When the metathesis reaction Pt(CH2CHCH2)2 + BH3 → PtH(CH2CHCH2) + BH2CH2CHCH2 in the gas phase is calculated with CCSD(T)//ωB97X-D3(BJ) (remark: not checked against measurements; its basis overbinds saddles with such heavy atoms, so the barrier is probably too low), the relative enthalpy ΔH of the singlet TS in step 1 of 2 at 298 K (separated reactants as zero) is 10.4 kJ/mol.